Simulation summary

Within PET-OMat-S (machine-learned potential), MnFe2ZnN (P4/mmm) (-1% biaxial strain in the (110) plane) is found to have a lowest ω_opt(Γ) (< 0 if imaginary) of 158.7 cm-1.

GaAlB2N4 (Cm) was studied in DFT (PBEsol), where its lowest ω_opt(Γ) (< 0 if imaginary) equals 197.1 cm-1, its ⟨ε_∞⟩ equals 5.210 and its static refractive index n(0) averaged over directions equals 2.283.